Computed values

With HSE06, we obtain for a defect pair of a Ta dopant on a Hf site and H at an interstitial site in hafnium dioxide (space group Pca2_1) (charge -1, spin 1/2, about C1 symmetry, nucleus: O with 3 Hf at 2.05 to 2.14 Å and 1 Ta at 2.73 Å, 2.73 Å from the atom with the most spin) (remark: the electron may be partly the host's own) a net p spin on the atom (in its PAW sphere) of 0.003 electrons.
With HSE06, we obtain for Al on Zr's site next to Ta on Hf's site in HfZrO4 (space group Pc) (polar orthorhombic phase, Hf and Zr in alternate (001) planes, charge -1, spin 1/2, about C1 symmetry, nucleus: O with 2 Zr at 2.03 to 2.17 Å and 1 Hf at 2.11 Å, 3.58 Å from the atom with the most spin) a net p spin on the atom (in its PAW sphere) of 0.004 electrons.
With HSE06, we obtain for a defect pair of a Ga dopant on an Al site and a Mg dopant on an Al site in α-aluminium oxide (space group R-3c) (charge +2, spin 3/2, about C1 symmetry, nucleus: O with 4 Al at 1.87 to 2.02 Å, 4.47 Å from the atom with the most spin) a net p spin on the atom (in its PAW sphere) of 0.113 electrons.